Calculated properties

Within PBE0@PBE, a sheet of GaSBr (-0.5% biaxial strain in its plane) is found to have an ionization energy of 7.20 eV.
A freestanding sheet of HfSnS$_2$Se$_2$ (in-plane uniaxial ε = +2%, ⊥ shortest lattice translation) was studied in MS2 (remark: doubtful), where its ionization energy equals 6.25 eV.
Within HSE06@PBE, a freestanding sheet of WSSe (remark: doubtful) is found to have an ionization energy of 5.25 eV.
A freestanding sheet of WTe$_2$ (under an in-plane biaxial strain of +1.6%) was studied in PBE0@PBE, where its ionization energy equals 5.28 eV.